When ordered Sn0.625Si0.375 (P-43m, #215) is calculated with GFN1-xTB (tight binding), the average volume per atom is 28.9 Å³/atom.

When ordered ZrS0.5Se1.5 (P3m1, #156) is calculated with PBE+D3(BJ), the average volume per atom is 23.7 Å³/atom.